DFT results

BN (Fmm2, No. 42) | the RPA on parting layers (on PBEsol's orbitals, with r2SCAN+D4's spacing and relaxation) | RPA exfoliation energy 15.8 meV/Å²
MgPSe₂S (C2/m, No. 12) | the RPA on parting layers (on PBEsol's orbitals, with r2SCAN+rVV10's spacing and relaxation) | RPA exfoliation energy 13.0 meV/Å²
Sn₂GeF₈ (C2/m, No. 12) | the RPA on parting layers (on PBEsol's orbitals, with r2SCAN+rVV10's spacing and relaxation) | RPA exfoliation energy 8.5 meV/Å²
MgBr₂ (P3̄m1, No. 164) | the RPA on parting layers (on PBEsol's orbitals, with r2SCAN+rVV10's spacing and relaxation) | RPA exfoliation energy 8.7 meV/Å²
BaBi₂O₄ (C2/m, No. 12) | the RPA on parting layers (on PBEsol's orbitals, with r2SCAN+rVV10's spacing and relaxation) | RPA exfoliation energy 15.1 meV/Å²
BaSn₂O₂(OH)₂ (P2₁/m, No. 11) | the RPA on parting layers (on PBEsol's orbitals, with r2SCAN+rVV10's spacing and relaxation) | RPA exfoliation energy 24.5 meV/Å²